Calculated properties

With DFT-PBEsol, we obtain for Ru4FeGa5 in P4/mmm a formation energy of -0.27 eV atom⁻¹. Calculations on a 2D slab of Ge8S3Se3Te2 in Cm (1-layer) with r2SCAN+rVV10 (remark: doubtful) yield an E_vac − E_VBM of 4.81 eV. With DFT-HSE06, we obtain for CoFeMn2 in I4/mmm a net magnetic moment μ of 2.85 μ_B/atom. With DFT-r2SCAN, we obtain for BeK2GeTe4 in I-4 a calculated width of the largest electronic gap close to E_F of 1.202 eV and a calculated E_LUMO − E_HOMO of 1.202 eV.